Simulation summary

| Formula | System | Functional | Remark | Result |
|---|---|---|---|---|
| amorphous In-Ga-Zn oxide (In:Ga:Zn = 3:2:1) | O atom (bonded to 1 In, 2 Ga and 1 Zn at 1.88 to 2.25 Å), defect-free, quenched sample 5 | r²SCAN | such values missed their lab check; a learned potential made the glass | ¹⁷O quadrupolar coupling constant C_Q 3.71 MHz; asymmetry η_Q of the quadrupole coupling tensor 0.34 |
| a-In–Ga–Zn–O with cation ratio In:Ga:Zn = 1:4:1 | O atom (bonded to 1 In, 2 Ga and 1 Zn at 1.88 to 2.40 Å), defect-free quenched configuration #5 | r²SCAN | such values missed their lab check; a learned potential made the glass | ¹⁷O quadrupolar coupling constant C_Q -4.16 MHz; asymmetry η_Q of the quadrupole coupling tensor 0.46 |
| amorphous In-Ga oxide (In:Ga = 2:1) | O atom (bonded to 2 In and 1 Ga; 1.84 Å from the defect) at interstitial H (charge +1; as a hydroxyl; nearest metals Ga at 2.4 Å, In at 2.6 Å, Ga at 2.7 Å, In at 2.7 Å and Ga at 2.8 Å) | LAK on r2SCAN geometries | such values missed their lab check; a learned potential made the glass | ¹⁷O quadrupolar coupling constant C_Q 3.97 MHz |
| a-In–Ga–Zn–O with cation ratio In:Ga:Zn = 2:3:1 | O atom (bonded to 3 Ga; 3.74 Å from the defect) at an O vacancy with one H 2.0 Å away (charge -1; as H on metal; the missing O was bonded to 1 In and 2 Ga; the metals nearest to the vacant site are In at 1.5 Å, Ga at 2.0 Å, Ga at 2.6 Å, Zn at 3.3 Å and Ga at 3.4 Å) | HSE06 on r2SCAN geometries | such values missed their lab check; a learned potential made the glass; it may ionize in a larger cell; metals trap two of the electrons, and in HSE06 such forms are almost never as stable as charge +1 | ¹⁷O quadrupolar coupling constant C_Q 5.03 MHz |
| amorphous In-Zn mixed oxide with a molar In-to-Zn ratio of 2:1 | O atom (bonded to 3 In and 1 Zn at 2.14 to 2.17 Å), defect-free quenched configuration #3 | r²SCAN | such values missed their lab check; a learned potential made the glass | ¹⁷O quadrupolar coupling constant C_Q 2.84 MHz; asymmetry η_Q of the quadrupole coupling tensor 0.40 |
| amorphous Ga-Zn mixed oxide with a molar Ga-to-Zn ratio of 1:5 | O atom (bonded to 4 Zn; 3.57 Å from the defect) at an O vacancy (charge +2; the missing O was bonded to 2 Ga and 1 Zn; nearest metals Ga at 2.1 Å, Zn at 2.6 Å, Zn at 3.0 Å, Ga at 3.3 Å and Zn at 3.4 Å) | LAK on r2SCAN geometries | such values missed their lab check; a learned potential made the glass | ¹⁷O quadrupolar coupling constant C_Q -1.28 MHz |
| amorphous In-Zn mixed oxide with a molar In-to-Zn ratio of 5:1 | O atom (bonded to 4 In; 3.13 Å from the defect) at an O vacancy holding one H (charge +1; as H on metal; the missing O was bonded to 3 In and 1 Zn; nearest metals In at 2.1 Å, In at 2.2 Å, In at 2.6 Å, Zn at 3.3 Å and In at 3.4 Å) | HSE06 on r2SCAN geometries | such values missed their lab check; a learned potential made the glass | ¹⁷O quadrupolar coupling constant C_Q 3.76 MHz |
| amorphous In-Ga mixed oxide with a molar In-to-Ga ratio of 1:2 | O atom (bonded to 1 In and 3 Ga at 1.90 to 2.54 Å), defect-free quenched configuration #6 | HSE06 on r2SCAN geometries | such values missed their lab check; a learned potential made the glass | ¹⁷O quadrupolar coupling constant C_Q 2.90 MHz |